[PBE] HfZrTi2O8 in Pm: ΔEf = -3.22 eV atom⁻¹
[PW91] Mg3P2 in P-3m1: ΔEf = -0.69 eV atom⁻¹ [observed: Mg3P2 (Ia-3): formation enthalpy -464.6 kJ/mol, or -0.9631 eV/atom (298 K, relative to white phosphorus)]
[LAK] SnHg2BaO5 in P3m1 (remark: doubtful: it includes the strain energy of another functional's geometry): ΔEf = -0.96 eV atom⁻¹
[PET-OMat-S (machine-learned potential)] Ga2WB2 in Imm2: ΔEf = 0.28 eV atom⁻¹
[LDA] Al2B3Sb5 in R3m (remark: doubtful: it includes the strain energy of another functional's geometry): ΔEf = 0.33 eV atom⁻¹
[LDA] theta-CuGa2: ΔEf = 0.05 eV atom⁻¹
[SevenNet-l3i5 (machine-learned potential)] CuScTe2 in P3m1: ΔEf = -0.78 eV atom⁻¹
[PBE] Ga3P2As in Cc: ΔEf = -0.39 eV atom⁻¹